First-principles data

rSCAN run on Hf2Sn in I4/mmm finished: DOS within ~0.2 eV of EF = 0.448 states/eV per atom, average band velocity magnitude at EF = 3.519 10⁵ m/s
DFT (PBEsol) run on Ca2FeO2F2 in I4/mmm finished: DOS within ~0.2 eV of EF = 0.316 states/eV per atom, spin polarization near the Fermi level = -56.73 %, largest atomic spin magnetic moment = 2.290 Bohr magnetons
r2SCAN+rVV10 run on TaNbCo in Fmmm finished: DOS within ~0.2 eV of EF = 0.822 states/eV per atom
r2SCAN+D3(BJ) run on hexagonal Sb2Te in P-3m1, +3% biaxial strain in the (0001) plane finished: DOS within ~0.2 eV of EF = 0.061 states/eV per atom, strain energy = 13.27 meV per atom, average in-plane normal stress (+ tensile, − compressive) = 2.219 GPa
DFT (PBEsol) run on BaPd2 in P6/mmm finished: DOS within ~0.2 eV of EF = 0.210 states/eV per atom, average band velocity magnitude at EF = 4.296 10⁵ m/s, VRH shear modulus G = 22.72 GPa, VRH Young's modulus = 60.91 GPa, C11 = 124.4 GPa, C12 = 78.14 GPa
DFT (PBEsol) run on Ti2MnRu in Fm-3m finished: DOS within ~0.2 eV of EF = 0.719 states/eV per atom, average band velocity magnitude at EF = 4.125 10⁵ m/s, spin polarization near the Fermi level = -26.56 %, largest atomic spin magnetic moment = 0.519 Bohr magnetons
r2SCAN meta-GGA run on HfV3CN2 in Imm2 finished: DOS within ~0.2 eV of EF = 0.599 states/eV per atom
r2SCAN meta-GGA run on infinite-layer LaNiO2, -2% biaxial strain in the (100) plane finished: DOS within ~0.2 eV of EF = 0.125 states/eV per atom, spin polarization near the Fermi level = 54.92 %, largest atomic spin magnetic moment = 0.914 Bohr magnetons
DFT-LDA run on Rb2SrIn in P4/mmm, on the lattice of Ba2SrIn (remark: doubtful) finished: DOS within ~0.2 eV of EF = 1.152 states/eV per atom, average band velocity magnitude at EF = 2.629 10⁵ m/s
HSE06 hybrid DFT run on BaLu3 in P4/mmm finished: DOS within ~0.2 eV of EF = 1.518 states/eV per atom, average band velocity magnitude at EF = 2.358 10⁵ m/s
r2SCAN meta-GGA run on Ba2AuCu in R3m, -1.2% uniaxial strain along [1-100] finished: DOS within ~0.2 eV of EF = 0.650 states/eV per atom, average band velocity magnitude at EF = 3.557 10⁵ m/s, strain energy = 0.681 meV per atom, uniaxial stress (tension positive) = -0.430 GPa
HSE06 hybrid DFT run on RhRu in Pm-3m, on the lattice of RhAl finished: DOS within ~0.2 eV of EF = 1.423 states/eV per atom, average band velocity magnitude at EF = 4.177 10⁵ m/s